Calculated properties

r²SCAN+rVV10 run on F/Si(111), coverage 3.9 F nm⁻², adsorbed on the clean 2×2 adatom/rest-atom reconstruction, in-plane supercell area: 1.53 nm2 (remark: from a provisional projection) finished: average F–Si ICOHP of added F bonded to 1 Si = -7.96 eV, avg. F-Si bond order from ICOBI, added F on 1 Si = 0.65